Calculated properties

rev-vdW-DF2 predicts that an antiparallel bilayer of boron phosphide on WS2 in AbA Ba stacking (anion positions in capital letters, lowest plane first, strained to remove the lattice mismatch) (remark: not checked against measurements) has a potential step (top vacuum minus bottom vacuum) of 103.4 mV, an interlayer shear phonon frequency with the layers treated as rigid of 11.1 cm^-1 and an interlayer breathing mode of rigid layers of 52.8 cm^-1. HSE06-D3(BJ) on r2SCAN+rVV10 geometries gives a bilayer of WSSe (S-W-Se from the bottom) on MoSSe (S-Mo-Se from the bottom) midway between AbA BcB and AbA CaC stacking (sites lettered from the bottom, anions in capitals, strained to a common lattice) (remark: not checked against measurements) a potential step (top vacuum minus bottom vacuum) of 1497.5 mV. HSE06-D3(BJ) on r2SCAN+rVV10 geometries gives a 3-layer stack of MoSi2N4 in AbBcBbA BaAcAaB AbBcBbA stacking (registry given bottom first, anions in caps) (remark: not checked against measurements) a potential step (top vacuum minus bottom vacuum) of 0.0 mV and an out-of-plane 2D polarisation (positive upwards) of 0.000 pC/m. HSE06-D3(BJ) on r2SCAN+rVV10 geometries gives a parallel bilayer of CdI2-type PbCl2 on InSe in AbbA AbC stacking (anion positions in capital letters, lowest plane first, strained to remove the lattice mismatch) (remark: not checked against measurements) a potential step (top vacuum minus bottom vacuum) of 27.5 mV. HSE06-D3(BJ) on r2SCAN+rVV10 geometries gives a parallel bilayer of SnS2 on GaS midway between AbbA BcA and AbbA CaB stacking (sites lettered from the bottom, anions in capitals, strained to a common lattice) (remark: not checked against measurements) a potential step (top vacuum minus bottom vacuum) of -5.8 mV. rev-vdW-DF2 gives a parallel bilayer of BN in Ab Bc stacking (under a vertical pressure of 2 GPa, sites lettered from the bottom, anions in capitals) (remark: not checked against measurements) a potential step (top vacuum minus bottom vacuum) of 193.2 mV, an interlayer shear phonon frequency with the layers treated as rigid of 43.8 cm^-1, an interlayer breathing mode of rigid layers of 112.7 cm^-1 and an average electrostatic potential at the top-layer atoms relative to the bottom-layer atoms of 187.5 mV. HSE06-D3(BJ) on r2SCAN+rVV10 geometries gives a bilayer of MoSSe (S-Mo-Se from the bottom) on WSe2 midway between AbA BaB and AbA CbC stacking (sites lettered from the bottom, anions in capitals, strained to a common lattice) (remark: not checked against measurements) a potential step (top vacuum minus bottom vacuum) of 697.3 mV. rev-vdW-DF2 predicts that a bilayer of α-In2Se3-type Ga2S3 (fourfold side down) in AbBcA AcCbA stacking (registry given bottom first, anions in caps) (remark: not checked against measurements) has a potential step (top vacuum minus bottom vacuum) of -2778.2 mV. HSE06-D3(BJ) on r2SCAN+rVV10 geometries gives a 5-layer stack of WS2 in AbA BcB CaC BcB AbA stacking (registry given bottom first, anions in caps) (remark: not checked against measurements) a potential step (top vacuum minus bottom vacuum) of 0.0 mV and an out-of-plane 2D polarisation (positive upwards) of 0.000 pC/m. rev-vdW-DF2 gives a parallel bilayer of H-WTe2 on H-MoTe2 in AbA CaC stacking (anion positions in capital letters, lowest plane first, strained to remove the lattice mismatch) (remark: not checked against measurements) a potential step (top vacuum minus bottom vacuum) of 100.0 mV, an interlayer shear phonon frequency with the layers treated as rigid of 15.4 cm^-1 and an interlayer breathing mode of rigid layers of 23.5 cm^-1. HSE06-D3(BJ) on r2SCAN+rVV10 geometries predicts that the AbA BcB CbC polytype of 3-layer MoSe2 (registry given bottom first, anions in caps) (remark: not checked against measurements) has a potential step (top vacuum minus bottom vacuum) of -47.5 mV and an out-of-plane 2D polarisation (positive upwards) of -0.421 pC/m. HSE06-D3(BJ) on r2SCAN+rVV10 geometries predicts that AbC AcB-stacked antiparallel bilayer SnS2 (under 4 GPa of vertical compressive stress, atomic planes lettered upward, capitals mark anions) (remark: not checked against measurements) has a potential step (top vacuum minus bottom vacuum) of 37.1 mV.